the dissociation of adsorbed CH3CH2I into CH2CH2I* and H* on Ru(0001) bearing 1.3 1,5-cyclooctadiene per nm² (1.59 nm² cell, cod: 1,5-cyclooctadiene) was studied in harmonic transition-state theory on rev-vdW-DF2 (remark: this method missed its lab check on clean surfaces' barriers; the saddle is mainly another motion than the bond's breaking; may be too fast, as any rise to the separated fragments isn't counted; a reactant or product has no intact minimum; further bonds break past the saddle), where its decadic logarithm of the forward rate coefficient in s⁻¹ at 200 °C equals 12.5, its decadic logarithm of the forward rate coefficient in s⁻¹ at 300 °C equals 12.6 and its decadic logarithm of the forward rate coefficient in s⁻¹ at 400 °C equals 12.7.
the reaction H2* → 2 H* on Mo(321) precovered with 9.0 CO per nm² (1.11 nm² cell) was studied in harmonic transition-state theory on r2SCAN+rVV10//rev-vdW-DF2 (remark: the same calculation in rev-vdW-DF2 missed its lab check on clean surfaces' barriers; the layer has a lower arrangement that the search missed; the search may have missed a lower arrangement of the layer), where its decadic logarithm of the forward rate coefficient in s⁻¹ at 200 °C equals 11.9, its decadic logarithm of the forward rate coefficient in s⁻¹ at 300 °C equals 12.0, its decadic logarithm of the forward rate coefficient in s⁻¹ at 400 °C equals 12.1 and its base-10 logarithm of the reaction probability per incident gas molecule at 300 °C, if not blocked by the layer equals -0.9.
Within harmonic transition-state theory on r2SCAN+rVV10//rev-vdW-DF2, CHC(O)CHC(CH)O* → CHC(O)CC(CH)O* + H* on Ir(100) (remark: the same calculation in rev-vdW-DF2 missed its lab check on barriers; the barrier may be far too high, as the top wasn't joined to the reactant; no saddle, as the path falls straight to the products) is found to have a decadic logarithm of the forward rate coefficient in s⁻¹ at 200 °C of 8.4, a decadic logarithm of the forward rate coefficient in s⁻¹ at 300 °C of 9.5, a decadic logarithm of the forward rate coefficient in s⁻¹ at 400 °C of 10.3 and a log10 of the site-normalized backward rate constant in s⁻¹ at unit coverages, 300 °C of 3.9.
Within harmonic transition-state theory on RPBE//rev-vdW-DF2, the reaction CC(CF3)O* → CF3CO* + C* on Rh(100) is found to have a decadic logarithm of the forward rate coefficient in s⁻¹ at 200 °C of 4.7, a decadic logarithm of the forward rate coefficient in s⁻¹ at 300 °C of 6.2, a decadic logarithm of the forward rate coefficient in s⁻¹ at 400 °C of 7.2 and a log10 of the site-normalized backward rate constant in s⁻¹ at unit coverages, 300 °C of -2.2.
the splitting of surface-bound MoOCl4 into surface-bound MoCl4 and one oxygen adatom on the molybdenum/silicon-terminated (110) face of tetragonal MoSi2 was studied in harmonic transition-state theory on RPBE//rev-vdW-DF2 (remark: it probably has a faster way to split), where its decadic logarithm of the forward rate coefficient in s⁻¹ at 200 °C equals 4.4, its decadic logarithm of the forward rate coefficient in s⁻¹ at 300 °C equals 5.9, its decadic logarithm of the forward rate coefficient in s⁻¹ at 400 °C equals 6.9, its log10 of the site-normalized backward rate constant in s⁻¹ at unit coverages, 300 °C equals 0.1 and its log10 γ at 300 °C, γ = reaction probability per gas-surface collision equals 0.0.
Within harmonic transition-state theory on rev-vdW-DF2, the step Al(N(CH3)3)* → Al* + N(CH3)3* on the (110) face of RuAl, Al/Ru-terminated (remark: this method missed its lab check on barriers) is found to have a decadic logarithm of the forward rate coefficient in s⁻¹ at 200 °C of 5.6, a decadic logarithm of the forward rate coefficient in s⁻¹ at 300 °C of 6.9, a decadic logarithm of the forward rate coefficient in s⁻¹ at 400 °C of 7.8 and a log10 of the site-normalized backward rate constant in s⁻¹ at unit coverages, 300 °C of 8.7.
the reaction Ni(CH2CHCH2)(Cp)* → Ni(cyclo[CCHCHCHCH])(CH2CHCH2)* + H* on Al/Ni-terminated NiAl(110) precovered with 22.4 Ni per nm² (0.94 nm² cell) was studied in harmonic transition-state theory on r2SCAN+rVV10//rev-vdW-DF2 (remark: the same calculation in rev-vdW-DF2 missed its lab check on clean surfaces' barriers; the surface itself rearranges; may include the slab's own magnetism; the program warned about an electronic state; an adsorbate's ring lies on the surface, and has nearly left its metal; an adsorbed state may be short-lived; the barrier may be too high, as the path starts above the reactants' lowest state; only an estimate, as no saddle converged; may be too fast, as any rise to the separated fragments isn't counted), where its decadic logarithm of the forward rate coefficient in s⁻¹ at 200 °C equals 6.8, its decadic logarithm of the forward rate coefficient in s⁻¹ at 300 °C equals 7.9 and its decadic logarithm of the forward rate coefficient in s⁻¹ at 400 °C equals 8.7.